SnPbBiSbO₄Cl₂ (#38), 1 + 1 superlattice
functional: PBEsol
E_form: -1.36 eV/atom

Pd₃Al (#221)
functional: HSE06
average DOS within approximately ±0.4 eV of the Fermi level: 0.537 states/eV per atom